According to HSE06, Pb2SeI2 (R-3m) has a calculated min. direct gap of 1.86 eV, a calculated band gap with SOC of 1.15 eV and a calculated lowest direct energy gap with spin–orbit effects of 1.15 eV.